Compound	Symmetry	Method	Result
Fe₂VO₄	C2/m, monoclinic	r2SCAN+U	NN Fe–O separation 1.89 Å; NN V–O separation 2.01 Å
SnTe₅	P2/m, monoclinic	r2SCAN+rVV10	elastic constant C44 17.5 GPa; elastic constant C55 39.1 GPa; elastic constant C66 11.6 GPa; elastic constant C15 3.9 GPa; elastic constant C25 -19.1 GPa; elastic constant C35 13.6 GPa